DFT results

α-cristobalite SiO₂(101) surface with 4.9 NH₂ groups per nm², Cl atom (in Cl5Si2; bonded to Si; one of 5 alike) of the adsorbed product of the step N-H* + Si2Cl6 → N-Si(SiCl3)Cl2* + HCl (SiCl3 = trichlorosilyl), θ = 0.61 nm⁻²
functional: r2SCAN+rVV10
remark: one of several forms of this termination; the surface is metastable, as it has a lower form; the product may have lower forms
r(Cl-Si): 2.04 Å
Δz above the uppermost heavy atom of the adsorbate-free surface: 4.1 Å

bare β-Ga2O3(010), Cl atom (bonded to Si, and to Ga of the surface) of intact adsorbed SiMe3Cl, coverage 0.73 per nm²
functional: r2SCAN+rVV10
remark: the surface is metastable, as it has a lower form; at best metastable, as a reacted form is lower
r(Cl-Si): 2.16 Å
adsorbate–substrate bond distance d(Cl–Ga): 2.43 Å
Δz above the uppermost heavy atom of the adsorbate-free surface: 2.0 Å

uncovered (111) face of CoSi₂ with a terminal silicon–cobalt–silicon trilayer, Cl atom (bonded to Si of the surface) of reacted WOCl4 (split into Cl2OW (on Co and Si), Cl (on Si) and Cl (on Co and Si)), θ = 0.91 nm⁻²
functional: r2SCAN+rVV10
remark: other products may be lower
adsorbate–substrate bond distance d(Cl–Si): 2.05 Å
Δz above the uppermost heavy atom of the adsorbate-free surface: 3.1 Å